Simulation summary

With r²SCAN, we obtain for a Ga atom (bonded to 4 O; 3.14 Å from the defect) at interstitial H (charge +1; as a hydroxyl; nearest metals Zn at 2.6 Å, Zn at 2.6 Å, Zn at 2.7 Å, In at 2.9 Å and Ga at 3.1 Å) in InGaZnO4 quenched into the amorphous state at 270 K ps⁻¹ (remark: not checked against measurements; a learned potential made the glass; without the cell's charged background, about 0.2 eV higher per unit of positive charge; with the core hole its sign may differ) a Ga 1s BE shift (initial state only) vs. mean Ga BE of the defect-free film of 0.23 eV and an initial-state Ga 1s core-level binding energy shift relative to the same atom in the defect-free structure of -0.14 eV.

Calculations on Si(OSiH3)(OH)2–OSiH3 + H3O⁺(aq) (Si–O acid hydrolysis, SiO2 cluster model) (3 further explicit waters, etchant at 1 mol/L, an alternative to the lowest path found, associative path) with PBE0-D3(BJ)/SMD//B3LYP-D4 (remark: this method missed its lab check; probably too high, as the hydronium must stay beside the bond) yield a Gibbs energy of activation at 25 °C taken as the largest increase from the reactants or any preceding minimum of 88.7 kJ mol⁻¹.

With r²SCAN, we obtain for O_N-O_N in disilicon dinitride oxide in Cmc21 (charge -2) (remark: such values missed their lab check; the frozen core may make Si's shifts 10 to 20% too large) an initial-state Si 2p core-level binding energy shift relative to the pristine crystal for an atom 1.3 Å from the defect center of -2.29 eV, an initial-state Si 2p core-level binding energy shift relative to the pristine crystal for an atom 1.6 Å from the defect center of -1.21 eV, an initial-state Si 2p core-level binding energy shift relative to the pristine crystal for an atom 2.5 Å from the defect center of -2.48 eV, an initial-state Si 2p core-level binding energy shift relative to the pristine crystal for an atom 2.9 Å from the defect center of -2.04 eV, an initial-state Si 2p core-level binding energy shift relative to the pristine crystal for an atom 3.0 Å from the defect center of -1.15 eV and an initial-state Si 2p core-level binding energy shift relative to the pristine crystal for an atom 4.2 Å from the defect center of -1.19 eV.

Calculations on the gas-phase reaction Al(CH3CH(CH3)O)(CH3)2 + cyclo[NHSiH2NHSiH2] → Al(NHSiH2NHSiH2OCH(CH3)2)(CH3)2 (second reactant: a molecular model of a silazane ring of two Si; surface modeled: silicon nitride) with ωB97X-D3(BJ) (remark: the new group bends back onto the metal, which a surface may not allow; a structure keeps a stray imaginary mode; the bond is only partly broken in the product) yield a reaction entropy ΔSr (298 K, 1 bar) of -202.4 J/(mol K) and a reaction zero-point energy change ΔE_ZPE of 10.6 kJ mol⁻¹.

Calculations on subsurface phosphorus occupying an interstitial position in Si-terminated tetragonal MoSi2(112) (1.2 P atoms/nm², most stable site up to 2.15 Å deep) with rev-vdW-DF2 (remark: a host atom moved far off its site; metastable, as a structure with a displaced host atom lies over 1 eV lower) yield a P local vibrational mode (LVM) frequency, lowest of three, host frozen of 299 1/cm, a median of the three phosphorus vibration frequencies in the rigid-lattice approximation of 347 1/cm and a frequency ν of the stiffest of the three localized P modes with the host held fixed of 465 1/cm.

With r²SCAN, we obtain for a F_i center in copper in Fm-3m (most stable site, F next to 6 Cu) a F LVM energy (lowest of 3 modes, fixed host) of 39 meV, a F LVM energy (middle of 3 modes, fixed host) of 39 meV and an energy of the highest of the three local vibrational modes of F in a frozen host lattice of 39 meV.

Calculations on the reaction Mo(NMe2)4 → Mo(NMe2)3* + NMe2* (Mo(NMe2)4 = tetrakis(dimethylamido)molybdenum) on clean (110) surface of molybdenum (1.12 nm² cell, gas at 10 Pa) with transition-state theory on rev-vdW-DF2//r2SCAN+rVV10 (remark: this method missed its lab check on sticking probabilities; a higher saddle may lie on the way; other bonds change too) yield a log10(k_−1/s⁻¹) for the reverse step at 250 °C of 3.7 and a log10 of the reactive uptake coefficient at 250 °C of 0.0.

Calculations on the vacancy-mediated Al self-diffusion jump in Al2Ca in Fd-3m (2.82 Å jump with fractional vector 0, 0.25, 0.25) with LAK + a wind-force scattering model (remark: the same calculation in r2SCAN missed its lab check) yield a wind effective valence times resistivity, K, with the current parallel to the atomic jump (negative sign for a wind force along the electron flow) of -354 μΩ-cm.